Simulation summary

## orthorhombic indium(III) tungstate
r2SCAN results
elongation of the Wulff shape: 1.09
ECS flatness: 1.249
⟨γ⟩_Wulff: 0.57 J/m2
formation energy of a 5 nm nanoparticle: -2.081 eV per atom
ECS sphericity: 0.91

## InTeSe (space group P21/c)
HSE06 results
calculated band gap Eg: 1.35 eV

## NiV2O6 (space group C2/c)
r2SCAN+U results
remark: the magnetic order is undecided
largest atomic magnetic moment: 1.70 μB
magnetic polarization J: 0.20 T
magnetic energy difference ΔE = E_other − EFM (lowest-energy other order): 0.0 meV per magnetic atom

## Nb12InSn3 (space group Pmmm, no. 47)
r2SCAN results
mean atomic volume: 18.7 Å³/atom

## LiGeSbTe3 (space group P3m1, no. 156)
r2SCAN+rVV10 results
theoretical density: 5.82 g/cc
formation energy ΔEcp relative to the most competing phases: 34 meV/atom
cohesion energy: 2.99 eV per atom

## (10-1) Ir8As23S surface (space group Pm, no. 6)
r2SCAN results
surface energy: 1.29 J/m2

## CoGa2Se4 (space group P-3m1, no. 164), scheme: MBD-FI, parts: layers
HSE06+TS (on r2SCAN+rVV10's structures) results
HSE06+TS exfoliation energy: 20.0 meV/Å²

## Zr2CuAl5 (space group I4/mmm)
r2SCAN, from the Fermi surface results
mean plasma frequency: 4.44 eV

## Ba2Y2O5 (space group C2/m), interstitial C
the study of a defect (r2SCAN, against HSE06's band edges) results
defect formation enthalpy at mid-gap EF under the growth conditions most favourable to the defect: 3.56 eV
interstitial formation energy at mid-gap (elemental reference): 3.56 eV

## half-Heusler TiRhSb (space group F-43m, no. 216), without spin polarization
r2SCAN+rVV10 results
theoretical density: 8.03 g/cc
cohesion energy: 5.45 eV per atom

## Nb8Rh (space group R-3)
r2SCAN results
formation energy: -0.13 eV per atom

## Nb10Ge7 (space group P-31m, no. 162)
r2SCAN results
bulk modulus B0: 186 GPa

## TlPt2Se3 (space group P-3m1, no. 164), neutral Se vacancy, Se-rich
r2SCAN+rVV10 results
E_f: 2.83 eV

## rock-salt scandium monobismuthide (space group Fm-3m, no. 225), temperature: 1200
PET-MAD results
difference between the highest and lowest coefficients of linear thermal expansion along the lattice axes over 300–1200 K, from molecular dynamics with a universal machine-learning interatomic potential: 0.0 10⁻⁶/K

## Hf4AlC2 (space group Cmcm), dilute B solute
r2SCAN results
C-site substitutional solution enthalpy of B: -1.04 eV
enthalpy of solution of B substituting for C at the solubility limit: 0.47 eV
relaxation volume of B on the C site: 3.9 Å³

## Zr5Te6 (space group P-3m1, no. 164)
r2SCAN+rVV10 results
shear modulus G: 47 GPa
Young's modulus: 118 GPa

## Sb2AsS2 (space group C2/m)
r2SCAN with spin-orbit coupling results
E_inv (r2SCAN, negative for inverted bands): 0.76 eV

## (0001) Bi2Ge2Te5 surface (space group P-3m1, no. 164)
HSE06, as a correction to r2SCAN+rVV10 results
remark: the crystal distorts in a learned potential
HSE06-calculated ionization energy (IE): 4.63 eV
HSE06 electron affinity of the most stable surface: 4.02 eV

## Pb3TiO6 (space group C2/m)
r2SCAN results
formation energy: -1.76 eV per atom

## (01-1) Fe3Al3Ge2 surface (space group P-1, no. 2)
r2SCAN results
surface energy: 1.25 J/m2

## Ca3PdCu (space group R3), (0001) surface
r2SCAN results
surface energy: 0.67 J/m2

## ScRhGe (space group Pnma, no. 62)
r2SCAN results
bulk modulus B0: 147 GPa

## CuZn15Sn16Sb32 (space group P-4, no. 81)
HSEsol results
calculated band gap Eg: 0.00 eV

## (111) MnPt6Cu surface (space group Fm-3m, no. 225)
r2SCAN results
adsorption energy of the undissociated CH4 molecule with the r²SCAN meta-GGA: -0.08 eV

## Ga2AsSe (space group P4/mmm, no. 123)
r2SCAN+rVV10 results
mean atomic volume: 19.2 Å³/atom

## Ti2Ge (space group I4/mcm, no. 140)
r2SCAN+rVV10 results
shear modulus G: 102 GPa
Young's modulus: 247 GPa

## (001) Li5YS4 surface (space group P2/m, no. 10)
r2SCAN results
ionization potential: 4.63 eV

## Ca3BeCo16O32 (space group P1, no. 1)
r2SCAN+U results
mean atomic volume: 11.1 Å³/atom

## Zr2O (space group P-31m, no. 162), without spin polarization
r2SCAN results
theoretical density: 6.91 g/cc
cohesion energy: 6.73 eV per atom
DOS at the Fermi level: 0.332 per eV per atom

## Tl4SrCl6 (space group R-3c)
r2SCAN+rVV10 results
shear modulus G: 8 GPa
Young's modulus: 22 GPa

## Cs3Ca2Cl7 (space group I4/mmm, no. 139)
r2SCAN+rVV10 results
formation energy: -2.63 eV per atom

## BaAu4Sn12 (space group Im-3), (111) surface
r2SCAN results
surface energy: 0.73 J/m2